DFT results

Q: What does GGA-PBE give for a (100) slab of CoFeNi (~12 Å thick ({0001} of the parent hexagonal lattice))?
A: The computed band gap is 0.00 eV.